Calculated properties

PBE predicts that CdBa3P2O [P4/mmm, No. 123] (at the lattice parameters of Ba3ZnP2O) has an electron band mass of 0.52 mₑ.

CHGNet 0.3.0 (machine-learned potential) gives GaAl5As4Sb2 [P1, No. 1] (biaxially strained by -1% in the (100) plane) a V/N of 25.3 Å³ per atom.

PBE predicts that NiLiO2 [P4/mmm, No. 123] has a minimum optical phonon frequency ω_min at the Γ point (imaginary modes negative) of 156.9 1/cm.

PET-OMat-S (machine-learned potential) predicts that cubic InN (under 3 GPa) has a bulk modulus K of 133 GPa. In the lab, InN (wurtzite, P63mc) at ambient pressure shows a bulk modulus of 139 GPa (X-ray).